Computed values

## Zr<sub>2</sub>Hf<sub>5</sub>N<sub>7</sub> (C2/m, no. 12), 6 GPa
DFT-PBE results
maximum distance from Hf to its first-shell neighbors: 2.269 Å
ΔV/V: -2.154 %

## TiHfSi<sub>2</sub> (P2<sub>1</sub>/m, no. 11), -1% uniaxial strain parallel to [010]
DFT (LDA) results
maximum distance from Hf to its first-shell neighbors: 2.804 Å
strain averaged over the two transverse directions: 0.305 %

## TiHfN (Pmn2<sub>1</sub>, no. 31), +2.4% uniaxial strain parallel to [010]
DFT-PBE results
maximum distance from Hf to its first-shell neighbors: 2.253 Å
strain averaged over the two transverse directions: -0.924 %

## m-hafnium(IV) oxide, +1% (001) biaxial strain
DFT-PBE results
maximum distance from Hf to its first-shell neighbors: 2.274 Å
out-of-plane strain normal to (001): -0.867 %

## Nb<sub>2</sub>Zr<sub>2</sub>HfN<sub>5</sub> (Cm, no. 8), +1.5% uniaxial strain parallel to [010]
DFT-PBEsol results
maximum distance from Hf to its first-shell neighbors: 2.283 Å
strain averaged over the two transverse directions: -0.413 %

## HfWO4 (P21), +1.5% biaxial strain in the (001) plane
DFT-PBE results
maximum distance from Hf to its first-shell neighbors: 2.214 Å
out-of-plane strain normal to (001): -1.556 %

## HfZrTa2Te8 (P2/m), +2.4% [010] uniaxial strain
r²SCAN+D3(BJ) results
maximum distance from Hf to its first-shell neighbors: 2.866 Å
strain averaged over the two transverse directions: -0.526 %

## Ti<sub>2</sub>NbHfSi<sub>4</sub> (Pmmm, no. 47), +0.75% (100) biaxial strain
DFT-PBEsol results
maximum distance from Hf to its first-shell neighbors: 2.985 Å
out-of-plane strain normal to (100): -0.697 %